Within r2SCAN+U shifted to the HSE06 gap, NaBa$_2$Ni$_3$O$_6$ (C2/m) is found to have a computed absorption onset energy minus bandgap of 0.04 eV, an energy at which direct absorption first reaches 10 per micrometre of 2.02 eV, a linear absorption coefficient (direct transitions, 589 nm) of 14 per μm and an ideal solar cell efficiency η (thickness L = 0.5 μm, direct absorption) of 22.6 %. Within r2SCAN shifted to the HSE06 gap, Li$_7$Cu$_2$N$_3$ (R$\bar{3}$m) is found to have a computed absorption onset energy minus bandgap of 0.68 eV, an energy at which direct absorption first reaches 10 per micrometre of 1.94 eV and an ideal solar cell efficiency η (thickness L = 0.5 μm, direct absorption) of 14.8 %. Within r2SCAN+rVV10 shifted to the HSE06 gap, Ba$_2$CaTe$_3$ (P$\bar{3}$m1) is found to have a computed absorption onset energy minus bandgap of 0.65 eV, an energy at which direct absorption first reaches 10 per micrometre of 2.96 eV, a linear absorption coefficient (direct transitions, 589 nm) of 0.00 per μm and an ideal solar cell efficiency η (thickness L = 0.5 μm, direct absorption) of 4.8 %. Within r2SCAN shifted to the HSE06 gap with spin–orbit coupling, CuHgPaTe$_3$ (P2$_1$/m) is found to have a computed absorption onset energy minus bandgap of 0.15 eV, an energy at which direct absorption first reaches 10 per micrometre of 1.40 eV, a linear absorption coefficient (direct transitions, 589 nm) of 25 per μm and an ideal solar cell efficiency η (thickness L = 0.5 μm, direct absorption) of 20.8 %. C$_{14}$H$_8$N$_6$O$_2$ (P2$_1$/c) was studied in r2SCAN+rVV10 shifted to the HSE06 gap, where its computed absorption onset energy minus bandgap equals 0.11 eV, its energy at which direct absorption first reaches 10 per micrometre equals 2.62 eV, its linear absorption coefficient (direct transitions, 589 nm) equals 0.00 per μm and its ideal solar cell efficiency η (thickness L = 0.5 μm, direct absorption) equals 10.0 %. TlFe$_2$Cl$_8$ (C2/m) was studied in r2SCAN+U+rVV10 shifted to the HSE06 gap, where its computed absorption onset energy minus bandgap equals 0.05 eV, its energy at which direct absorption first reaches 10 per micrometre equals 2.07 eV and its ideal solar cell efficiency η (thickness L = 0.5 μm, direct absorption) equals 21.1 %. Within r2SCAN+U shifted to the HSE06 gap, U$_2$NpO$_6$ (P$\bar{3}$m1) is found to have a computed absorption onset energy minus bandgap of 0.01 eV, an energy at which direct absorption first reaches 10 per micrometre of 2.20 eV, a linear absorption coefficient (direct transitions, 589 nm) of 6.2 per μm and an ideal solar cell efficiency η (thickness L = 0.5 μm, direct absorption) of 25.7 %. BaYAlTe4 (P21/m) was studied in r2SCAN+rVV10 shifted to the HSE06 gap, where its computed absorption onset energy minus bandgap equals 0.96 eV, its energy at which direct absorption first reaches 10 per micrometre equals 2.88 eV, its linear absorption coefficient (direct transitions, 589 nm) equals 0.24 per μm and its ideal solar cell efficiency η (thickness L = 0.5 μm, direct absorption) equals 10.1 %.